DFT (r2SCAN) predicts that NiAlP (F-43m) has an E_f of -0.56 eV atom⁻¹.
DFT (r2SCAN) predicts that BiRh2Te3 (P21) has an E_f of -0.42 eV atom⁻¹.
r²SCAN+rVV10 gives FeW4N70Br (P1, no. 1) an E_f of 0.50 eV atom⁻¹.
DFT (r2SCAN) predicts that InCo4Nb (F-43m, no. 216) has an E_f of -0.01 eV atom⁻¹.
DFT (r2SCAN) predicts that Al2GaP3 (Cc, no. 9) has an E_f of -0.67 eV atom⁻¹.
DFT (r2SCAN) gives Na2Si25C24H15I (P1, no. 1) an E_f of -0.26 eV atom⁻¹.
DFT (r2SCAN) gives CuPd2Ta (I4/mmm, no. 139) an E_f of -0.32 eV atom⁻¹.
r²SCAN+rVV10 gives LiTlBa2Mg4W2O24P4 (C2/m, no. 12) an E_f of -2.60 eV atom⁻¹.
DFT (r2SCAN) predicts that TiMgN2 (P4/mmm, no. 123) has an E_f of -1.43 eV atom⁻¹.
DFT (r2SCAN) gives Ir4Ni2Sr2KGe2Si2As2 (I4/mmm, no. 139) an E_f of -0.67 eV atom⁻¹.
DFT (r2SCAN) gives TcTa16Ba7O48 (Cm, no. 8) an E_f of -3.15 eV atom⁻¹.
r²SCAN+rVV10 predicts that ZrGeTe (P4/nmm, no. 129) has an E_f of -0.92 eV atom⁻¹.